DFT results

Q: What does DFT-r2SCAN give for Sc2FeGa3 in P6_3/mmc?
A: The ρ is 5.96 g/cm³.

Q: What does DFT-r2SCAN give for half-Heusler TiCoAs in F-43m?
A: The energy separation between the two highest valence bands is 0.00 eV.

Task: estimate the DFT-HSE06 result for SrRuO4 in I4_1/a.
Answer: largest absolute integrated magnetization in any Ru atomic sphere 0.84 μ_B and largest absolute integrated magnetization in any O atomic sphere 0.17 μ_B

Task: estimate the DFT-HSE06 result for La2IBr5 in Pm.
Answer: computed minimum direct energy gap 4.17 eV, computed E_g^SOC 3.95 eV and computed smallest direct gap including spin–orbit coupling (SOC) 3.95 eV